First-principles data

marcasite-type RuAs2 (Pnnm), (010) surface, 12.3 Å film / HSE06 hybrid DFT / electron affinity: 4.65 eV
In2NP, (100)-oriented film, thickness ≈ 8 Å, indices referred to the ordered cell / r²SCAN+D4 / electron affinity: 4.34 eV
Mg3ZnO4 (R-3m), (11-20) surface, 4.5 Å film / DFT (PBEsol) / electron affinity: 3.69 eV
4H-S2Sn, atomically thin sheet, 1 ML / HSE06@PBE / electron affinity: 4.94 eV; vs measured: S2Sn (P-3m1): electron affinity = 4.16 eV (single crystal, 300 K, slight surface contamination, possible band bending, XPS and IPES)